pristine tungsten (110) substrate, surface W atom (bonded to 10 W, and to O of the adsorbate; 0.1 Å above the adsorbate-free surface's top heavy atom; one of 2 alike) beside intact adsorbed acetylacetone (enol), θ = 0.88 nm⁻² by RPBE ΔSCF on r²SCAN+rVV10 geometries (remark: its lab check passed, but had no case like this) → Fermi-referenced W 4f7/2 XPS binding energy calibrated to a single measured peak 31.41 eV, E$_B$(W 4f7/2) − E$_B$(substrate W 4f7/2) 0.01 eV
the gas-phase dissociative electron attachment e⁻ + LaCl2(NHMe) → LaCl2 + NHMe⁻ by PBE0-D3(BJ)//ωB97X-D3(BJ) (remark: not checked against measurements) → E$_{th}$ (thermochemical, 0 K) 3.52 eV
beta-Si$_3$N$_4$, $\mathrm{Fe_{Si}}$, q = -1, S = 5/2, n$_{def}$ = 1×10²⁰ cm⁻³, without phonon–carrier scattering, orientational average by HSE06 (partly with r²SCAN force constants) + T-matrix and Boltzmann transport (remark: the same calculation in r2SCAN missed its lab check on dopants that give free carriers; the defect's scattering is probably a little low; leaves out scattering by the defect's spin or reorientation; this method makes the pure crystal's conductivity far too high) → lattice thermal conductivity (LTC) at T = 200 K 139 W/(m K), lattice thermal conductivity (LTC) at T = 400 K 73.7 W/(m K), lattice thermal conductivity (LTC) at T = 600 K 52.1 W/(m K)
elementary step CHCHCCHO* + * → CHCHCCO* + H* on Ru(10$\bar{1}$5) by harmonic transition-state theory on RPBE//rev-vdW-DF2 → log10(k$_f$/s⁻¹) at 200 °C 5.4, log10(k$_f$/s⁻¹) at 300 °C 6.8, log10(k$_f$/s⁻¹) at 400 °C 7.8, log₁₀(k_−1/s⁻¹), reverse step, per site with θ = 1 for each reacting adsorbate, T = 300 °C 4.5
Si at the Σ5 (310)[001] symmetric tilt grain boundary in bcc Mo, substituting for Mo, 6.37 solute atoms per nm² by DFT (r2SCAN) (remark: the solute changed the boundary's structure) → shortest Si–Mo interatomic distance 2.47 Å, Bader partial charge on the Si solute -0.60 e, expansion normal to the boundary relative to the clean boundary -0.39 Å
reaction Ni(tmeda)* → Ni* + tmeda* on Ni(111), tmeda: tetramethylethylenediamine by harmonic transition-state theory on optB88-vdW//rev-vdW-DF2 (remark: the same calculation in rev-vdW-DF2 missed its lab check on barriers; DFT didn't follow the whole path) → log10(k$_f$/s⁻¹) at 200 °C -3.2, log10(k$_f$/s⁻¹) at 300 °C -0.4, log10(k$_f$/s⁻¹) at 400 °C 1.6, log₁₀(k_−1/s⁻¹), reverse step, per site with θ = 1 for each reacting adsorbate, T = 300 °C 8.7
amorphous oxide with a metal composition of In:Ga:Zn = 1:3:6, Zn atom (bonded to 4 O at 1.97 to 1.99 Å), defect-free quenched configuration #4 by r²SCAN with semicore states (remark: such values missed their lab check; a learned potential made the glass) → nuclear quadrupole coupling constant C_Q of ⁶⁷Zn -10.1 MHz
clean (111) surface of copper, bis(ethylcyclopentadienyl)ruthenium adsorbed on a full inhibitor layer of hexafluoroacetylacetone (enol) (bound by Hhfac → C5HO2F6* + ½ H2; 2.7 per nm²), supercell area 1.48 nm², p$_{gas}$ = 10 Pa by transition-state theory on optB88-vdW//r²SCAN+rVV10 (remark: not checked against measurements; the inhibitors move aside, over an unknown barrier; with estimated vibrations) → log10(θ) at adsorption-desorption equilibrium for the intact molecule, 250 °C, reactions ignored -7.7